First-principles data

| Formula | Space group | Method | Result |
|---|---|---|---|
| cotunnite-type calcium hydride | Pnma | r²SCAN+rVV10 | net spin moment 0.0 Bohr magnetons per atom |
| NaB5C | P4mm | DFT-r2SCAN | mean atomic volume 10 Å3/atom |